Simulation summary

compound & space group & case & functional & remark & result \\
\hline
cubic CaIn$_3$ & #225 & - & PET-OMAD-S (machine-learned potential) & without LO-TO splitting & highest-frequency Γ mode without LO–TO splitting 154 cm-1 \\
tetragonal PdIn$_2$ & #140 & - & WC & without LO-TO splitting & highest-frequency Γ mode without LO–TO splitting 204 cm-1 \\
tetragonal La$_3$Cu & #123 & - & DFT (PBEsol) & - & bulk modulus B$_0$ 33 GPa \\
trigonal CsRb$_2$Cl$_3$ & #164 & - & N12 & without LO-TO splitting & highest-frequency Γ mode without LO–TO splitting 152 cm-1 \\
Co5IrNi3 & P31m & - & AM05 & - & ΔE$_f$ 0.02 eV/atom \\
monoclinic ordered Hg$_{0.5}$Zn$_{0.5}$S$_{0.25}$Te$_{0.75}$ & #6 & - & Stillinger-Weber (force field) & - & bulk modulus B$_0$ 56 GPa \\
monoclinic NiP$_2$ & - & biaxial ε$_∥$ = -1.5%, (010) plane & DFT (PBEsol) & - & strain energy E$_s$ 5.770 meV per atom; mean in-plane stress (negative in compression) -4.333 GPa \\
Sc2Bi3Sb3S12 & R3 & - & DFT (r2SCAN) & - & ΔE$_f$ -0.79 eV/atom \\
orthorhombic Ba$_3$SiO & #74 & - & rMGGAC & - & electron effective mass 0.24 m0 \\
tetragonal Y$_2$NiAuC & #123 & - & hybrid DFT (HSE06) & - & lowest zone-center optical phonon frequency (negative if imaginary) 49.15 cm-1 \\
monoclinic InAl$_2$NP$_2$ & #8 & - & SevenNet-0 (machine-learned potential) & - & lowest zone-center optical phonon frequency (negative if imaginary) 80.35 cm-1 \\
monoclinic Pd$_4$AuIn & #12 & P = 9 GPa & PET-MAD-S 1.6 (machine-learned potential) & - & mean atomic volume 15.2 Å³/atom \\